DFT results

Calculations on a free-standing 0.57 nm thick (001) film of TaP (I4₁md) (thickness: 4 atomic layers, termination: asymmetric (Ta on top), adsorbate: N (ordered, top side only), coverage: 9 atoms/nm²) with RPBE on rescaled r2SCAN geometries (remark: not checked against measurements) yield an adsorption energy per N atom (against ½ N2, negative if bound, without zero-point energy) of -0.82 eV.

With DFT-r2SCAN, we obtain for a free-standing 1.22 nm thick (100) film of PtAl (P213) (10 atomic layers, both faces Al/Pt-terminated and cut 0.92 Å above the next Al/Pt layer, with 4.2 N atoms/nm² adsorbed in an ordered layer on the top face) (remark: not checked against measurements; the adsorbed layer is unstable against desorbing as molecules) an adsorption energy per N atom (against ½ N2, negative if bound, without zero-point energy) of 0.73 eV.

With RPBE on rescaled r2SCAN geometries, we obtain for a free-standing 1.12 nm thick (110) film of W (Im-3m) (5 atomic layers thick, top surface covered by an ordered nitrogen overlayer at 7 atoms nm⁻²) (remark: not checked against measurements) an adsorption energy per N atom (against ½ N2, negative if bound, without zero-point energy) of -1.36 eV.